DFT results

In2O3 (amorphous), O atom (neighbours In at 2.12 Å (which has 6 O), In at 2.13 Å (5 O), In at 2.17 Å (6 O), In at 2.17 Å (6 O)), quenched sample no. 6, free of defects
functional: LAK ΔSCF on r2SCAN geometries
remark: not checked against measurements; a learned potential made the glass
O 1s core-level binding energy shift relative to the O average in the defect-free film: 0.00 eV

clean GaAs(110) slab, Hf atom (bonded to 3 N and 5 C) of intact adsorbed HfCp(NMe2)3, coverage = 0.74/nm2
functional: PBEsol ΔSCF on r2SCAN+rVV10 geometries
remark: not checked against measurements; less sure for a transition metal in a compound
hafnium 4f7/2 binding energy minus that of hafnium bonded to 3 nitrogen and 5 carbon atoms in gaseous HfCp(NMe2)3: 0.59 eV

the reaction Cu(Me-amd)* → Cu(CH3NC(CH3)NCH2)* + H* on Al-terminated θ-CuAl2(001) precovered with 2.2 Me-amd per nm², 1.83 nm² cell, Me-amd: N,N'-dimethylacetamidinate
functional: harmonic transition-state theory on r2SCAN+rVV10//rev-vdW-DF2
remark: the same calculation in rev-vdW-DF2 missed its lab check on clean surfaces' barriers; the surface itself rearranges; it may split as it lands; the layer has a lower arrangement that the search missed; the layer rearranges into a higher form than its reference, and a lower one may exist; may be too fast, as any rise to the separated fragments isn't counted
200 °C forward rate constant, log10(k/s⁻¹): -7.6
300 °C forward rate constant, log10(k/s⁻¹): -3.9
400 °C forward rate constant, log10(k/s⁻¹): -1.4

β-Ga2O3 [C2/m], vacancy–magnesium defect pair (VGa–MgGa), Ga sites: CN = 4 to O, d_avg = 1.84 Å, and CN = 4 to O, d_avg = 1.84 Å, M = 2 μB (q = +2), 1 μB (q = +1)
functional: HISS
remark: the same atoms are lower as another defect; such values missed their lab check
E_em for electron capture at q = +2 (vertical, if radiative): 2.61 eV